First-principles data

1. Ba4InO [I4_1/a]: DFT-r2SCAN ΔH_f -1.07 eV/atom
2. CaScSe2 [R-3m], (10-10) surface, 4.5 Å film: DFT (LDA) (remark: doubtful: it includes the strain energy of another functional's geometry) γ_surf 1.01 J/m²
3. LaCo4B4 [P4_2/n], Sr-on-La substitution, 1 in 4: DFT-r2SCAN average DOS within approximately ±0.4 eV of the Fermi level 0.495 states/eV per atom
4. RhTeBr [P3m1]: HSE06+D3(BJ) theoretical minimum direct band gap 2.119 eV, harmonic mean of the directional hole effective masses 1.084 m_0
5. Y3Ir2AgIn3 [P31m], Pd-on-Ir substitution, 1 in 6: DFT-HSE06 (remark: doubtful: it includes the strain energy of another functional's geometry) energy of substitution -0.73 eV
6. γ-MoC [P-6m2], Zn substituting for Mo, 1 in 18: PET-OMat-S (machine-learned potential) energy of substitution 3.61 eV
7. VCr, (010)-oriented film, about 10 Å thick ({110} on the underlying cubic axes), with Fe for the outermost Cr: DFT-PBEsol (remark: doubtful) thickness between the outermost atoms 8.433 Å
8. Nb3W4 [R3], neutral W vacancy (site 2 of 2), 35-atom cell, Nb-rich: DFT-PBEsol defect formation enthalpy ΔH_f 4.16 eV